Simulation summary

* Ca4Y3ScTe8 [R-3m]: r2SCAN+rVV10 ΔEf -1.7 eV/atom
* TaCr3Pt12 [P4/mmm]: r2SCAN meta-GGA ΔEf -0.5 eV/atom